Computed values

- tetragonal P42/nmc phase of HfO2 with Gd (12.5% of cation sites) and Ti (6.25% of cation sites), charge-balanced by vacancies on 3.12% of the O sublattice, fully relaxed, single Hf26Gd4Ti2O62 SQS: PBEsol (remark: not checked against measurements; the tetragonal cell is distorted, and is tetragonal only on average; nearer to cubic than to tetragonal) average high-frequency dielectric constant ε∞ 5.15
- densified amorphous SiO2, one H2 molecule, at one cell's bottleneck, in a ring of 6 Si and 6 O atoms, centred 1.85 Å from the nearest atom of the undisturbed glass, closest contact H to O 2.06 Å: transition-state theory on r2SCAN+rVV10 (remark: not checked against measurements; the glass is a bond-switching model; uncertain by an order of magnitude or more; a real film may be far more permeable) log₁₀ gas permeability in mol·m/(m²·s·Pa), that cell, dilute limit, 25 °C -33.5, log₁₀ gas permeability in mol·m/(m²·s·Pa), that cell, dilute limit, 200 °C -26.2, log₁₀ gas permeability in mol·m/(m²·s·Pa), that cell, dilute limit, 400 °C -22.4, log₁₀ gas permeability in mol·m/(m²·s·Pa), that cell, dilute limit, 900 °C -18.6
- monoclinic HfO2 in P21/c, P on O's site, charge -1, on the O site with 3 Hf at 2.04 to 2.14 Å, atom: P with 5 Hf at 2.38 to 3.06 Å and 8 O at 2.72 to 3.07 Å, part of the defect: r2SCAN ΔSCF (remark: such values missed their lab check, which had only other elements) P 2p XPS chemical shift vs. P on the Hf site (q = +1) -8.53 eV, initial-state P 2p binding-energy shift with respect to the P_Hf defect with charge +1 -7.26 eV, final-state contribution to the P 2p core-level shift relative to P on the Hf site in charge state +1 -1.27 eV
- bare amorphous InGaZnO4, C atom (bonded to 2 H, C and In, and to Zn of the surface) of intact adsorbed InEt3, coverage 0.86 per nm²: PBEsol ΔSCF on r2SCAN+rVV10 geometries (remark: not checked against measurements; one small patch, and a learned potential made the glass; at best metastable, as a reacted form is lower) core-level C 1s binding-energy shift (relative to C bonded to 2 H, C and In in gaseous InEt3) 0.28 eV
- a free-standing (111) film of 5 cation layers cut from polar orthorhombic (Pca21) Hf0.5Zr0.5O2, polar axis c, Hf and Zr in alternate planes, with 1 HCl taken up on each face per 45 Å² cell: r2SCAN+rVV10 (remark: the same calculation in HSE06 missed its lab check; sensitive to the arrangement of H; the k-mesh can miss a band edge) E_vac − E_VBM(bulk) at the positive polar surface 7.43 eV, IP (bulk VBM, P⁻ surface) 9.03 eV
- Ge(100)-(2×1), with one H on each dimer atom, band of the twist of CH2 bonded to C and N (3 modes per cell) at the reacting site after the step Ge-H* + Hf(NEtMe)4 → Ge-Hf(NEtMe)3* + HNEtMe, 1.3 nm² cell: r2SCAN+rVV10 (remark: the product may have lower forms) harmonic band position averaged over modes with intensities as weights 1314 1/cm
- AlHMe2 adsorbed on Si(100)-(2×1), with one H on each dimer atom, molecular adsorption, coverage 0.85 nm⁻²: HSE06-D3//r2SCAN+rVV10 (remark: not checked against measurements; counts from the monomer, though the vapour can be largely dimers; at best metastable, as a reacted form is lower in r2SCAN+rVV10) adsorption energy (negative if bound) -0.91 eV
- the reaction Ru(acac)3* → Ru(acac)2* + acac* on Ru(0001) precovered with 0.6 acac per nm², 1.59 nm² cell, acac: acetylacetonate: RPBE//rev-vdW-DF2 (remark: the barrier may be too high, as the path starts above the reactants' lowest state; any barrier to entering the layer is left out; DFT didn't follow the whole path) apparent activation energy relative to the gas-phase reactant 1.72 eV
- clean W(110), reaction AlMe3 → AlMe2* + Me* (AlMe3 = trimethylaluminium) at a full inhibitor layer of bis(dimethylamino)dimethylsilane (bound by SiMe2(NMe2)2 → SiC4H12N* + C2H6N*; 1.3 per nm²), less one molecule per cell,, 1.48 nm² supercell: r2SCAN+rVV10 (remark: not checked against measurements) reaction energy with the products still adsorbed, referenced to the separated reactants -2.48 eV
- neutral Ne atom interacting with a second neutral Ne atom in vacuum, lowest electronic state found, unrestricted calculation: scalar-relativistic r2SCAN difference between the numbers of majority- and minority-spin electrons at 0.9 Å 2, difference between the numbers of majority- and minority-spin electrons at 1 Å 2, difference between the numbers of majority- and minority-spin electrons at 1.1 Å 0.00, difference between the numbers of majority- and minority-spin electrons at 1.2 Å 0.00, difference between the numbers of majority- and minority-spin electrons at 1.3 Å 0.00, difference between the numbers of majority- and minority-spin electrons at 1.4 Å 0.00
- Zr(NMe2)4 adsorbed on Mo(110), with half a layer of O in threefold hollows (2×1), coverage 0.89 per nm², intact: r2SCAN+rVV10 (remark: partly dissociated, with a bond stretched by over 18%) net charge of the adsorbed species by Bader partitioning 0.28 e, change in work function on adsorption (ΔΦ) -1.57 eV
- pristine (0001) facet of α-phase Al2O3, Hf atom (bonded to 4 Cl, and to 3 O of the surface) of intact adsorbed HfCl4, coverage 0.73 × 10¹⁴ cm⁻²: PBEsol ΔSCF on r2SCAN+rVV10 geometries (remark: not checked against measurements; at best metastable, as a reacted form is lower; less sure for a transition metal in a compound) Hf 4f7/2 core-level shift with respect to Hf bound to 4 Cl atoms in gaseous HfCl4 -1.49 eV
- fcc Ir in Fm-3m, r2SCAN structure: LAK + Boltzmann transport with a constant mean free path (remark: the same calculation in r2SCAN missed its lab check; the mean Hall coefficient's sign depends on the scattering that is assumed) ordinary Hall coefficient for ωcτ ≪ 1 at 295 K (RH < 0 for electrons) -0.123 ×10⁻¹⁰ m³/C
- α-Ti in P63/mmc, hexagonal: PBEsol (remark: not checked against measurements; the lattice has imaginary phonons at 295 K in one or more functionals) spin-summed Fermi surface area 27.3 Å⁻², ⟨vF⟩ 3.58 ×10⁵ m/s, DOS at EF 0.909 states/(eV atom)
- AuAl in P21/m, interstitial Al, cell with β = 92°: r2SCAN (remark: this method missed its lab check on diffusion in compounds; a lower path may exist) energy barrier for defect migration across (100) 0.54 eV, activation energy of diffusion, formation plus migration, across (100), stoichiometric crystal at 300 °C 2.50 eV, migration energy Em (∥ b) 0.10 eV, b-axis diffusion activation energy, E_f + Em, stoichiometric crystal at 300 °C 2.06 eV, energy barrier for defect migration across (001) 0.75 eV, activation energy of diffusion, formation plus migration, across (001), stoichiometric crystal at 300 °C 2.71 eV
- free pair of neutral selenium and tellurium atoms, zero of energy at infinitely separated atoms, lowest electronic state obtained: scalar-relativistic LDA (remark: not checked against measurements) pair interaction energy at an interatomic distance of 2.2 Å -4.251 eV